Within TASK on r2SCAN geometries, anatase TiO2 (I41/amd) with Zr on 1.56% of the Ti sites (4.6×10²⁰ cm⁻³) (periodic array of neutral dopants, at the undoped r2SCAN lattice, no spin-orbit coupling) (remark: not checked against measurements) is found to have a dopant-induced VB edge shift (host-core reference) of -0.005 eV, a valence-band-edge spectral weight after doping of 99 %, a Zr character of the VBM of 0.0 %, a ΔE_CBM (doped minus undoped, host cores aligned) of 0.013 eV, a fraction of spectral weight preserved at the conduction band edge of 99 % and a fraction of the conduction band edge state on zirconium of 0.3 %.
S-doped 3C-SiC (F-43m) with 6.25% of the Si sites substituted (3.0×10²¹ cm⁻³) (ordered neutral dopants, r2SCAN lattice parameters of the pristine host, site symmetry 3m, spin-orbit coupling neglected) was studied in TASK on r2SCAN geometries (remark: not checked against measurements; another form is close in energy, and other methods may prefer it), where its dopant-induced VB edge shift (host-core reference) equals -0.088 eV, its valence-band-edge spectral weight after doping equals 82 % and its S character of the VBM equals 3.5 %.
R3m-structured InGaZnO4 with 4.9×10²⁰ Ge atoms per cubic centimeter in place of 4% of its Ga atoms (Ga/Zn layer-ordered crystal, periodic neutral dopants, pristine r2SCAN cell, no SOC) was studied in r²SCAN (remark: not checked against measurements), where its dopant-induced VB edge shift (host-core reference) equals -0.017 eV, its valence-band-edge spectral weight after doping equals 97 %, its Ge character of the VBM equals 0.0 %, its ΔE_CBM (doped minus undoped, host cores aligned) equals -0.059 eV, its fraction of spectral weight preserved at the conduction band edge equals 99 % and its fraction of the conduction band edge state on germanium equals 1.4 %.
GaSb (F-43m) with Se on 3.12% of the Sb sites (5.5×10²⁰ cm⁻³) (periodic array of neutral dopants, at the undoped r2SCAN+rVV10 lattice, no spin-orbit coupling) was studied in LAK on r2SCAN geometries (remark: not checked against measurements), where its dopant-induced VB edge shift (host-core reference) equals -0.077 eV, its valence-band-edge spectral weight after doping equals 97 %, its Se character of the VBM equals 1.1 %, its ΔE_CBM (doped minus undoped, host cores aligned) equals -0.149 eV, its fraction of spectral weight preserved at the conduction band edge equals 96 % and its fraction of the conduction band edge state on selenium equals 2.3 %.
ZnTe (space group F-43m) doped with 5.6×10²⁰ cm⁻³ Br occupying 3.12% of the Te sublattice (neutral dopant repeated periodically, cell clamped at the dopant-free r2SCAN+rVV10 lattice, SO coupling ignored) was studied in HSE06 on r2SCAN geometries (remark: not checked against measurements), where its dopant-induced VB edge shift (host-core reference) equals -0.071 eV, its valence-band-edge spectral weight after doping equals 97 %, its Br character of the VBM equals 0.6 %, its ΔE_CBM (doped minus undoped, host cores aligned) equals -0.241 eV, its fraction of spectral weight preserved at the conduction band edge equals 74 % and its fraction of the conduction band edge state on bromine equals 3.4 %.
Cd-doped SiGe (F-43m, 6.25% of Ge sites substituted, 1.5×10²¹ cm⁻³) (ordered alloy, neutral dopants in a periodic supercell, undoped r2SCAN lattice parameters, without SOC) was studied in LAK on r2SCAN geometries (remark: not checked against measurements), where its dopant-induced VB edge shift (host-core reference) equals 0.540 eV, its valence-band-edge spectral weight after doping equals 71 %, its Cd character of the VBM equals 12 %, its ΔE_CBM (doped minus undoped, host cores aligned) equals 0.174 eV, its fraction of spectral weight preserved at the conduction band edge equals 95 % and its fraction of the conduction band edge state on cadmium equals 2.6 %.
Within TASK on r2SCAN geometries, Al_Zn-doped MgZnO2 (Pmc2_1, 3.12% of Zn sites, 6.6×10^20 cm^-3) (ordered alloy, neutral dopants in a periodic supercell, undoped r2SCAN lattice parameters, without SOC) (remark: not checked against measurements) is found to have a dopant-induced VB edge shift (host-core reference) of -0.001 eV, a valence-band-edge spectral weight after doping of 92 %, an Al character of the VBM of 0.0 %, a ΔE_CBM (doped minus undoped, host cores aligned) of -0.058 eV, a fraction of spectral weight preserved at the conduction band edge of 100 % and a fraction of the conduction band edge state on aluminum of 0.5 %.
InSb (space group F-43m) doped with 4.5×10²⁰ cm⁻³ C occupying 3.12% of the In sublattice (neutral dopant repeated periodically, cell clamped at the dopant-free r2SCAN+rVV10 lattice, SO coupling ignored) was studied in r²SCAN (remark: not checked against measurements; its carriers are neither clearly free nor bound), where its dopant-induced VB edge shift (host-core reference) equals -0.029 eV, its valence-band-edge spectral weight after doping equals 95 % and its C character of the VBM equals 0.4 %.
AlAs (space group F-43m) doped with 6.8×10²⁰ cm⁻³ Si occupying 3.12% of the Al sublattice (neutral dopants arranged periodically, fixed undoped r2SCAN cell, without spin-orbit interaction) was studied in r²SCAN (remark: not checked against measurements), where its dopant-induced VB edge shift (host-core reference) equals -0.031 eV, its valence-band-edge spectral weight after doping equals 99 %, its Si character of the VBM equals 0.3 %, its ΔE_CBM (doped minus undoped, host cores aligned) equals -0.057 eV, its fraction of spectral weight preserved at the conduction band edge equals 98 % and its fraction of the conduction band edge state on silicon equals 4.6 %.
lead-doped Si3Ge (P-4m2) with [Pb_Si] = 1.5×10²¹ cm⁻³ (4.17% of that sublattice) (ordered alloy, periodic neutral dopants, 2Si+2Ge neighbor site, undoped r2SCAN lattice parameters, site sym. mm2, w/o SOC) was studied in HSE06 on r2SCAN geometries (remark: not checked against measurements; another form is close in energy, and other methods may prefer it), where its dopant-induced VB edge shift (host-core reference) equals 0.114 eV, its valence-band-edge spectral weight after doping equals 92 %, its Pb character of the VBM equals 7.7 %, its ΔE_CBM (doped minus undoped, host cores aligned) equals 0.007 eV, its fraction of spectral weight preserved at the conduction band edge equals 97 % and its fraction of the conduction band edge state on lead equals 2.1 %.
α-Ga2O3 (R-3c) with Sn on 6.25% of the Ga sites (2.6×10²¹ cm⁻³) (periodic array of neutral dopants, at the undoped r2SCAN lattice, no spin-orbit coupling) was studied in r²SCAN (remark: not checked against measurements), where its dopant-induced VB edge shift (host-core reference) equals -0.102 eV, its valence-band-edge spectral weight after doping equals 97 %, its Sn character of the VBM equals 0.3 %, its ΔE_CBM (doped minus undoped, host cores aligned) equals -0.232 eV, its fraction of spectral weight preserved at the conduction band edge equals 98 % and its fraction of the conduction band edge state on tin equals 7.4 %.
Within LAK on r2SCAN geometries, InP (F-43m) with As on 1.56% of the P sites (3.1×10²⁰ cm⁻³) (periodic array of neutral dopants, at the undoped r2SCAN+rVV10 lattice, no spin-orbit coupling) (remark: not checked against measurements) is found to have a dopant-induced VB edge shift (host-core reference) of 0.010 eV, a valence-band-edge spectral weight after doping of 100 %, an As character of the VBM of 1.8 %, a ΔE_CBM (doped minus undoped, host cores aligned) of 0.001 eV, a fraction of spectral weight preserved at the conduction band edge of 100 % and a fraction of the conduction band edge state on arsenic of 0.7 %.